protonolysis reaction SiCl4(g) + CH3OH(g) → SiCl3OCH3(g) + HCl(g) | transition-state theory with Eckart tunneling on ωB97M-V//ωB97X-D3(BJ) (remark: this method missed its lab check on rates) | base-10 logarithm of the high-pressure-limit probability of reaction per collision at 100 °C: -14.1 | base-10 logarithm of the high-pressure-limit probability of reaction per collision at 200 °C: -12.1 | base-10 logarithm of the high-pressure-limit probability of reaction per collision at 300 °C: -10.8 | base-10 logarithm of the high-pressure-limit probability of reaction per collision at 400 °C: -9.9